Q: What does DFT (r2SCAN) give for the (1 1 0) antifluorite Na₂O surface?
A: The surface energy is 0.6 J/m2.

Q: What does r2SCAN+rVV10 give for orthorhombic Sb₂SeS₂ [Pnma]?
A: The net magnetic moment is 0.0 μB/atom.

Q: What does r2SCAN+rVV10 give for Cs2ZnTe2 [P42/mcm]?
A: The density is 4.69 g/cm³, the energy above competing phases is 31 meV/atom and the cohesive energy is 2.70 eV/atom.

Task: estimate the DFT (r2SCAN) result for Sr3Cu2In3 [C2/m].
Answer: volume 28 Å³/atom